Computed values

Calculations on isolated Mg(ads) at step B (triangular microfacet) of Rh(111) with transition-state theory on r2SCAN+rVV10 with PBEsol's prefactor (remark: this method missed its lab check on barriers; the slab's magnetism may be an artefact) yield a hop frequency per pathway for crossing the descending step at 25 °C of 95 s⁻¹, a hop frequency per pathway for crossing the descending step at 100 °C of 12000 s⁻¹, a hop frequency per pathway for crossing the descending step at 250 °C of 3e+06 s⁻¹ and a hop frequency per pathway for crossing the descending step at 400 °C of 6.5e+07 s⁻¹.